Calculated properties

[CCSD(T)//ωB97X-D3(BJ)] MoCl3⁺ formation from gas-phase MoCl3I (e⁻ + MoCl3I → MoCl3⁺ + I + 2e⁻) (remark: not checked against measurements; some of this molecule's thresholds have a large triples correction): thermochemical threshold at 0 K = 11.06 eV
[r²SCAN-D4//ωB97X-D3(BJ)] dissociative (e,2e) reaction of gas-phase TiOCl2 leading to neutral TiCl2 and the O⁺ ion (remark: not checked against measurements): thermochemical threshold at 0 K = 20.54 eV
[PBE0-D3(BJ)//ωB97X-D3(BJ)] gas-phase ion-pair formation e⁻ + AlH2(tBu) → AlH2⁻ + tBu⁺ + e⁻ (remark: not checked against measurements): thermochemical threshold at 0 K = 8.43 eV
[B2GP-PLYP-D3(BJ)//ωB97X-D3(BJ)] the gas-phase dissociative electron attachment e⁻ + GeCl3(NiPr2) → GeCl2(NiPr2) + Cl⁻ (remark: not checked against measurements): thermochemical threshold at 0 K = 0.25 eV
[B2GP-PLYP-D3(BJ)//ωB97X-D3(BJ)] gas-phase dissociative electron attachment e⁻ + Ni(dmap)2 → Ni(dmap)⁻ + dmap, dmap: 1-dimethylamino-2-propoxo (remark: not checked against measurements; the double hybrid and the other functionals disagree; a ground state's spin is unsure; an electronic state is unsure): thermochemical threshold at 0 K = 4.86 eV
[r²SCAN-D4//ωB97X-D3(BJ)] the gas-phase dissociative ionization e⁻ + MoBr3 → MoBr2 + Br⁺ + 2 e⁻ (remark: not checked against measurements): thermochemical threshold at 0 K = 15.24 eV
[ωB97M-V//ωB97X-D3(BJ)] the gas-phase dissociative ionization e⁻ + RuCp2 → RuCp⁺ + Cp + 2 e⁻ (remark: not checked against measurements): thermochemical threshold at 0 K = 11.59 eV
[r²SCAN-D4//ωB97X-D3(BJ)] gas-phase ion-pair formation e⁻ + GeH2(NH2) → GeH2⁺ (as loosely held pieces) + NH2⁻ + e⁻ (remark: not checked against measurements): thermochemical threshold at 0 K = 11.01 eV
[CCSD(T)//ωB97X-D3(BJ)] dissociative electron attachment to gas-phase PH(NH2) forming NH2⁻ and PH (remark: not checked against measurements; a structure keeps a stray imaginary mode): thermochemical threshold at 0 K = 2.50 eV
[B2GP-PLYP-D3(BJ)//ωB97X-D3(BJ)] gas-phase OH⁺ formation via e⁻ + V(OH)2 → V(OH) + OH⁺ + 2e⁻ (remark: not checked against measurements): thermochemical threshold at 0 K = 18.20 eV
[PBE0-D3(BJ)//ωB97X-D3(BJ)] dissociative electron attachment to gas-phase MoF4Cl yielding MoF3Cl⁻ + F (remark: not checked against measurements): thermochemical threshold at 0 K = 1.41 eV
[r²SCAN-D4//ωB97X-D3(BJ)] gas-phase ion-pair formation e⁻ + GeCpMe3 → GeMe3⁺ + Cp⁻ + e⁻ (remark: not checked against measurements): thermochemical threshold at 0 K = 7.24 eV
[PBE0-D3(BJ)//ωB97X-D3(BJ)] electron-induced heterolytic cleavage POI2 → PI2⁺ + O⁻ in the gas phase (remark: not checked against measurements): thermochemical threshold at 0 K = 11.59 eV
[PBE0-D3(BJ)//ωB97X-D3(BJ)] electron-induced heterolytic cleavage NbOF2 → NbF2⁺ + O⁻ in the gas phase (remark: not checked against measurements): thermochemical threshold at 0 K = 13.78 eV
[B2GP-PLYP-D3(BJ)//ωB97X-D3(BJ)] dissociative electron attachment to gas-phase ZrF3Cl yielding ZrF3⁻ + Cl (remark: not checked against measurements): thermochemical threshold at 0 K = 4.08 eV
[B2GP-PLYP-D3(BJ)//ωB97X-D3(BJ)] gas-phase dissociative ionization e⁻ + La(tBu)Cl2 → LaCl2⁺ + tBu + 2 e⁻ (remark: not checked against measurements): thermochemical threshold at 0 K = 8.48 eV
[ωB97M-V//ωB97X-D3(BJ)] the gas-phase dissociative ionization e⁻ + Ti(NMe2)2 → Ti(NMe2) + NMe2⁺ + 2 e⁻ (remark: not checked against measurements; a ground state's spin is unsure; the ion is taken intact, though it has a lower isomer): thermochemical threshold at 0 K = 12.28 eV
[CCSD(T)//ωB97X-D3(BJ)] the gas-phase dissociative ionization e⁻ + Al(tBu)Cl2 → Al(tBu)Cl + Cl⁺ + 2 e⁻ (remark: not checked against measurements): thermochemical threshold at 0 K = 17.95 eV
[CCSD(T)//ωB97X-D3(BJ)] reaction CoCl2(NH3)(g) + e⁻ → CoCl(NH3)(g) + Cl⁻(g) (remark: not checked against measurements): thermochemical threshold at 0 K = 0.14 eV
[PBE0-D3(BJ)//ωB97X-D3(BJ)] the gas-phase dissociative electron attachment e⁻ + Se(SiH3)2 → Se(SiH3)⁻ + SiH3 (remark: not checked against measurements): thermochemical threshold at 0 K = 0.61 eV
[B2GP-PLYP-D3(BJ)//ωB97X-D3(BJ)] dissociative (e,2e) reaction of gas-phase BH2(CO) leading to neutral BH(CO) and the H⁺ ion (remark: not checked against measurements): thermochemical threshold at 0 K = 17.39 eV
[PBE0-D3(BJ)//ωB97X-D3(BJ)] electron-induced heterolytic cleavage TaBr2 → TaBr⁺ + Br⁻ in the gas phase (remark: not checked against measurements; a ground state's spin is unsure): thermochemical threshold at 0 K = 8.54 eV
[CCSD(T)//ωB97X-D3(BJ)] dissociative electron attachment to gas-phase BFI2 yielding BFI⁻ + I (remark: not checked against measurements): thermochemical threshold at 0 K = 1.26 eV
[r²SCAN-D4//ωB97X-D3(BJ)] gas-phase dissociative electron attachment e⁻ + acnac → CH3C(O)CHC(CH3)N + CH3⁻, parent molecule: the neutral radical of the 4-methylamino-3-penten-2-onato ligand (remark: not checked against measurements): thermochemical threshold at 0 K = 2.91 eV